Computed values

compound & space group & case & method & remark & result \\
\hline
BaCdBiF & P4/nmm & (100) surface, 6.9 Å film & rev-vdW-DF2 & - & ionization energy 2.97 eV \\
monoclinic Ta2Se3 & No. 11 & (0 1 0)-oriented surface, 10.1-Å-thick slab & DFT (PBEsol) & doubtful: this method may have relaxed the cell to another structure than the given one & density of states within about 0.2 eV of the Fermi level 0.328 states/eV per atom \\
trigonal Sc3Pd2Al3Si & No. 157 & gold replacing palladium (Au_Pd), on 1 of 12 sublattice sites & DFT (PBEsol) & - & substitution energy 0.31 eV \\
triclinic ZrSe2Br2 & No. 2 & nanosheet, 2L & r²SCAN+D3(BJ) & - & ionization energy 6.04 eV \\
tetragonal Sc3BC3 & No. 123 & (1 1 0)-oriented surface, 11.7-Å-thick slab & DFT-LDA & - & density of states within about 0.2 eV of the Fermi level 0.278 states/eV per atom \\
hexagonal Pt2Sn3 & No. 194 & rhodium replacing tin (Rh_Sn) (6-fold site), x_Rh = 5.56% & DFT (PBEsol) & - & density of states within about 0.4 eV of the Fermi level 0.393 states/eV per atom \\
Rb2VCl3F & Immm & (100) surface, 6.3 Å film & r2SCAN meta-GGA & not the ground state & electron affinity 1.59 eV \\
monoclinic MoVPt2Se8 & No. 3 & - & PBEsol+SOC & - & net moment 0.07 μB/atom \\
Li2In2STe3 & C2 & I substituting for Te (site 1 of 2), 1 in 12 & r2SCAN meta-GGA & - & lattice constant a 13.72 Å; lattice constant b 6.388 Å; lattice constant c 6.246 Å; mean distance from the doped site to its 4 nearest neighbours 2.987 Å; change in volume per atom 1.304 % \\
tetragonal Y3Fe2B2N3 & No. 139 & - & DFT-LDA & - & net moment 0.23 μB/atom \\
Pb2TiSnO6 & R3 & Bi substituting for Pb (site 2 of 2), 1 in 8 & r2SCAN meta-GGA & - & lattice constant a 5.322 Å; lattice constant c 20.56 Å; mean distance from the doped site to its 3 nearest neighbours 2.109 Å; change in volume per atom -0.206 % \\
Sc4Li2AlGa3 & Amm2 & - & HSE06 hybrid DFT & - & density of states within about 0.4 eV of the Fermi level 0.560 states/eV per atom; energy of mixing from Sc2LiGa2 and Sc2LiAl2 in the P4/mbm structure 0.470 meV/atom \\